According to r2SCAN meta-GGA, CaMg3Sn2 (C2/m) has a N(E_F) of 0.27 per eV per atom. At the r2SCAN+rVV10 level, Ta2NbSe6 (C2/m) shows a N(E_F) of 0.41 per eV per atom. According to r2SCAN meta-GGA, Fe2Pd8Cu (C2/m) has a N(E_F) of 0.61 per eV per atom. According to r2SCAN meta-GGA, YPdZnIn (F-43m) has a N(E_F) of 0.37 per eV per atom. According to r2SCAN meta-GGA, Sr6AlRu2O12 (C2/m) has a N(E_F) of 0.28 per eV per atom. At the r2SCAN meta-GGA level, ScFe8Al3 (P3m1) shows a N(E_F) of 0.71 per eV per atom. According to r2SCAN meta-GGA, ordered RhIn0.2Al0.8 (P4/mmm) has a N(E_F) of 0.26 per eV per atom. According to r2SCAN meta-GGA, SrRh6SbAs3 (P-6m2) has a N(E_F) of 0.52 per eV per atom. According to r2SCAN meta-GGA, Ba2PtSn3 (Fmmm) has a N(E_F) of 0.49 per eV per atom. At the r2SCAN meta-GGA level, Ca2LaSiN (P4/mmm) shows a N(E_F) of 0.024 per eV per atom. According to r2SCAN meta-GGA, Zr5Zn4In (P4/mmm) has a N(E_F) of 0.41 per eV per atom. At the r2SCAN meta-GGA level, Ti8Bi9 (P4/nmm) shows a N(E_F) of 0.54 per eV per atom. According to r2SCAN meta-GGA, Zr3RuGa3Ge2 (P-62m) has a N(E_F) of 0.59 per eV per atom. At the r2SCAN meta-GGA level, Mg2AgAu (P4/mmm) shows a N(E_F) of 0.27 per eV per atom. At the r2SCAN meta-GGA level, ScHf3C4 (P2/c) shows a N(E_F) of 0.28 per eV per atom. According to r2SCAN meta-GGA, Sc6Ni2In (Immm) has a N(E_F) of 0.94 per eV per atom. According to r2SCAN meta-GGA, PdAu2Zn3 (P4/mmm) has a N(E_F) of 0.27 per eV per atom. According to r2SCAN meta-GGA, NiCo2PdTe6 (R3) has a N(E_F) of 0.49 per eV per atom. According to r2SCAN meta-GGA, Sc3Ni4As4 (Immm) has a N(E_F) of 0.36 per eV per atom. According to r2SCAN meta-GGA, HfZrNiSi2 (C2/m) has a N(E_F) of 0.60 per eV per atom. According to r2SCAN meta-GGA, WCo8 (I4/mmm) has a N(E_F) of 0.99 per eV per atom. At the r2SCAN meta-GGA level, Dy4Zn5Ge6 (Cmc21) shows a N(E_F) of 0.076 per eV per atom. According to r2SCAN meta-GGA, La2Ag3ZnGa4 (P-4m2) has a N(E_F) of 0.46 per eV per atom. According to r2SCAN meta-GGA, SrIrSn5 (P4/mmm) has a N(E_F) of 0.30 per eV per atom.